1. initially bare monoclinic HfO2(-111), then modified (O replaced by 2 F: 10.7 per nm²), recoil ejection of HfF2 from the surface, kick along the outward normal to the group HfF2 as a whole, which has 4 Hf-F bonds to the surface and whose Hf lies 1.63 Å below the highest atom, 1.31 nm² cell at 0 K: r²SCAN molecular dynamics (remark: not checked against measurements; may be off, as the trajectory didn't conserve energy well) outward kinetic energy left to the HfF4 once it has escaped (estimated after a recoil of 10.88 eV) 2.48 eV